DFT results

Within r²SCAN, AlGe2Si2As (P3m1) is found to have a shear modulus G of 56 GPa and a Young's modulus of elasticity of 135 GPa.